## all-amorphous Al2O3-on-InGaZn4O7 stack, Zn atom (bonded to 3 O at 1.86 to 1.93 Å; 2.6 Å from the defect's centre; 1.1 Å into the amorphous InGaZn4O7 from the interface) at an O vacancy (charge +2; 2.2 Å into the amorphous InGaZn4O7 from the interface) in a stack
r²SCAN ΔSCF on HSE06 geometries results
remark: atoms' shifts narrowly missed their lab check; one small model of the interface
core-level Zn 2p binding-energy shift (relative to the same atom without the defect): 1.31 eV

## Ti at the Cu/rock-salt TaN coincidence interface (Cu(111) ∥ TaN(111), Ta-terminated), one solute per 0.72 nm² of interface, lattice-matched at 13:9 surface cells with a 13.9° twist, mismatch strain of -2.3% and -2.3% taken up by TaN
DFT (r2SCAN) results
remark: not checked against measurements; an idealized interface, with no sites tried inside the TaN; the partner has distorted; the conductor would break within itself first
free-surface segregation energy from a substitutional site in bulk Cu (negative if bound) (solute on the Cu fracture surface): -0.19 eV